Simulation summary

NaO (010) [Immm, #71], 9.7 Å film; PBEsol; surface energy σ: 0.50 J/m^2
A15 Ta3Au; TPSS; DOS within ~0.4 eV of E_F: 1.118 states/eV per atom
Pd12Au3Bi [P4/mmm], Ag substituting for Pd (site 3 of 5), 1 in 24; PBEsol; substitutional energy: -0.08 eV
D019 WIr3 [P63/mmc], Cu substituting for Ir, 1 in 18; PBEsol; DOS within ~0.4 eV of E_F: 0.570 states/eV per atom
WSi4C5 [R3m, #160], phosphorus at the silicon position (site 4 of 4), 1 in 16; r²SCAN (remark: doubtful: the cells may differ in a second way, such as a distortion that only some of them made, so their differences needn't come from the stated change); DOS within ~0.4 eV of E_F: 0.213 states/eV per atom
In2Al3P3As2 (010) [Cm, #8], 8.1 Å film; PBEsol; ionization potential (IP): 5.42 eV
CaCuAl (100) [I4/mmm, #139], 8.6 Å film; PBEsol; E_vac − E_F: 3.42 eV
MnRhTe (110) [F-43m, #216], 6.4 Å film; PBEsol; DOS within ~0.2 eV of E_F: 0.459 states/eV per atom; spin polarisation of the electronic states near the Fermi level: 88.50 %; maximum spin magnetic moment on a single atom: 3.865 μB
VIrAl2 [Fm-3m, #225], platinum at the iridium position, 1 in 8; LDA (remark: doubtful: it includes the strain energy of another functional's geometry); substitutional energy: -0.28 eV
LaSc2Ga2 [I4/mmm, #139]; PET-OMAD-S (machine-learned potential) (remark: without LO-TO splitting); highest Γ-point phonon frequency: 209 cm^-1
La2InGa [P4/mmm], Cu substituting for Ga, 1 in 8; r²SCAN; substitutional energy: 1.08 eV
Tl4PbTe3 [I4/mcm, #140]; PBEsol; theoretical HOMO-LUMO energy gap ΔE_HL: 0.000 eV
PdZn3 (100) [I4/mmm, #139], 7.4 Å film; r²SCAN; surface energy σ: 1.41 J/m^2
GeSiCSn [Pmc2_1, #26], bismuth at the tin position, 1 in 8; r²SCAN; DOS within ~0.4 eV of E_F: 0.113 states/eV per atom
MgCrP2O7 [C2]; HSE06; a-axis lattice constant: 6.661 Å; unit-cell parameter b: 8.345 Å; lattice parameter c: 4.548 Å
CeH2P2O6 [P-3m1, #164], sheet, 2 layers; HSE06+D3; ionization potential (IP): 7.81 eV
CoSi (100) [Pnma, #62], 7.9 Å film; r2SCAN+rVV10; DOS within ~0.2 eV of E_F: 0.485 states/eV per atom; spin polarisation of the electronic states near the Fermi level: -2.01 %; maximum spin magnetic moment on a single atom: 1.266 μB
CuSn2 (111) [Fm-3m, #225], 18.5 Å film; HSE06; DOS within ~0.2 eV of E_F: 0.377 states/eV per atom
LaCoSb2 [P4/nmm, #129]; PBEsol; net magnetization: 0.20 μB per atom
fergusonite LaNbO4, nickel at the niobium position, 1 in 4; r²SCAN; a-axis lattice constant: 7.599 Å; unit-cell parameter b: 11.72 Å; lattice parameter c: 5.370 Å; average distance from the dopant site to its 4 nearest neighbors: 1.779 Å; per-atom volume change ΔV/V_0: 0.751 %
reidite (ZrSiO4) [I4_1/a, #88]; evGW@r2SCAN; theoretical widest gap in the density of states around E_F: 6.963 eV; theoretical HOMO-LUMO energy gap ΔE_HL: 6.963 eV [measured: ZrSiO4 (amorphous): band gap = 6.0 eV]
MgSc3Pd2 (110) [P4/mmm, #123], 4.7 Å film; PBEsol; surface energy σ: 1.25 J/m^2
Ca2HgI4 [R-3m, #166], sheet, 2 layers; r2SCAN+rVV10; average nearest-neighbor distance ⟨d_NN⟩: 3.238 Å; vertical height h between the lowest and highest atoms: 29.60 Å; mean interlayer d-spacing: 16.50 Å
TiTaN [P4/nmm, #129]; SCAN+rVV10; theoretical band gap: 0.00 eV
Nb4Pd3Pt9 [Cm, #8]; BEEF-vdW; formation enthalpy: -0.59 eV/atom
Co3Zn [P4/mmm], (110) surface, 5.3 Å film; PBEsol (remark: doubtful); spin polarisation of the electronic states near the Fermi level: -74.41 %
2H-NbS2 [P63/mmc]; optB88-vdW (remark: doubtful: the cells may differ in a second way, such as a distortion that only some of them made, so their differences needn't come from the stated change); DOS within ~0.4 eV of E_F: 0.720 states/eV per atom
Hf3Co4Ge2Si2 [Immm, #71]; HSE06; DOS within ~0.4 eV of E_F: 0.356 states/eV per atom
AgBSe2 [P1, #1]; GW (G0W0 from r2SCAN); theoretical widest gap in the density of states around E_F: 1.705 eV; theoretical HOMO-LUMO energy gap ΔE_HL: 1.705 eV
YCu6Ga6 [C2/m, #12], neutral vacancy on the gallium sublattice (site 2 of 3), 26-atom cell; r²SCAN; average outward displacement of the defect's nearest neighbors: -0.040 Å; maximum host-atom displacement Δr_max: 0.154 Å
PdNi2S4 [I4_1/amd, #141]; r²SCAN; a-axis lattice constant: 6.811 Å; lattice parameter c: 9.632 Å
LaRuAsO [P4/nmm, #129]; LDA; DOS within ~0.2 eV of E_F: 0.288 states/eV per atom